Simulation summary

formula; space group; functional; remark; mixing enthalpy with respect to Pm-3m Ni3Ge and Pm-3m Ni3Pb [meV per atom]
Ni9PbGe2; P-3m1; DFT-HSE06; doubtful: it includes the strain energy of another functional's geometry; 34.79